According to HSE, tetragonal Hf$_{3}$Ba$_{4}$O$_{10}$ (I4/mmm, tetragonal) (uniaxially strained by -2% along [001]) has a theoretical energy band gap of 5.1 eV.

At the PET-MAD-S 1.6 (machine-learned potential) level, tetragonal Nb$_{3}$B$_{2}$ (P4/mbm, tetragonal) (uniaxially strained by +1% along [110]) shows an energy relative to the unstrained structure of 1.266 meV per atom and an applied uniaxial stress (σ > 0 for tension) of 3.270 GPa.